Hf4ZrO10 [C2/m] | GGA-PBE (remark: doubtful) | mh* (harmonic average over directions): 0.732 m₀
Pb3CdTe4 [R-3m] | LAK | mh* (harmonic average over directions): 0.226 m₀
B5P3As2 [R3m] | SCAN | mh* (harmonic average over directions): 0.277 m₀
thiogallate-type cadmium aluminum sulfide, at 6 GPa | GGA-PBEsol | mh* (harmonic average over directions): 0.494 m₀
TiSiO4 [P63mc] | GGA-PBEsol (remark: doubtful) | mh* (harmonic average over directions): 1.780 m₀
CsKPtF6 [F-43m] | DFT-LDA (remark: doubtful) | mh* (harmonic average over directions): 6.589 m₀
Pb2TiSnO6 [P4/mmm] | GGA-PBEsol | mh* (harmonic average over directions): 0.471 m₀
ordered Sn0.125Si0.875C [P3m1] | GFN1-xTB (tight binding) | mh* (harmonic average over directions): 1.241 m₀
GeSe, sheet, +0.75% uniaxial strain along a shortest lattice vector | DFT-LDA | mh* (harmonic average over directions): 0.125 m₀ | E(ε) − E(0): 0.298 meV atom⁻¹ | σ2D (uniaxial, tensile positive): 0.325 N/m
ordered In0.5Ga0.5Se0.5Te0.5 [R3m] | PBEsol+D3 (remark: doubtful: the gap is so narrow that the bands may be inverted) | mh* (harmonic average over directions): 0.095 m₀
NaLaZr2O6 [P4/mmm], on the lattice of NaLaTi2O6 | GGA-PBE (remark: doubtful) | mh* (harmonic average over directions): 0.751 m₀
Pb3Ti2SnO9 [Pm], +2.25% biaxial strain in the (001) plane | LAK | mh* (harmonic average over directions): 0.714 m₀ | E(ε) − E(0): 8.196 meV atom⁻¹ | ⟨σ∥⟩ (tension positive): 4.341 GPa
Na3AlSiSe [Ima2] | GGA-PBEsol | mh* (harmonic average over directions): 0.879 m₀
LiNbO3-type manganese metatitanate, at 2 GPa | BLYP (remark: doubtful) | mh* (harmonic average over directions): 4.828 m₀
Na2TiCl6 [Fm-3m] | GGA-PBE (remark: doubtful) | mh* (harmonic average over directions): 1.297 m₀
strontium monoxide [Fm-3m], on the lattice of BaO | DFT-LDA | mh* (harmonic average over directions): 0.838 m₀
ordered HfSn0.5Si0.5O4 [I-4m2] | r2SCAN+D3(BJ)-ATM (remark: doubtful) | mh* (harmonic average over directions): 3.913 m₀
PbGeZrTiO6 [Pmm2], on the lattice of SnPbZrTiO6 | GGA-PBEsol | mh* (harmonic average over directions): 0.697 m₀
ordered Ge0.5Si0.5O2 [F-43m] | DFT-LDA (remark: doubtful) | mh* (harmonic average over directions): 1.527 m₀
Ga3AlPAs3 [Cm], +2.4% biaxial strain in the (010) plane | r2SCAN meta-GGA | mh* (harmonic average over directions): 0.168 m₀ | E(ε) − E(0): 12.72 meV atom⁻¹ | ⟨σ∥⟩ (tension positive): 3.843 GPa
chalcopyrite magnesium germanium diarsenide | r2SCAN meta-GGA | mh* (harmonic average over directions): 0.191 m₀ | melting point: 991.8 K
In4Se3S [P3m1] | PBEsol+D3(BJ) | mh* (harmonic average over directions): 0.154 m₀
ordered CdS0.75Se0.25 [P3m1], -1.5% biaxial strain in the (0001) plane, other dimensions held | GLLB-SC | mh* (harmonic average over directions): 0.428 m₀
MoSeTe, nanosheet, +1.2% biaxial strain in its plane | DFT-LDA | mh* (harmonic average over directions): 0.609 m₀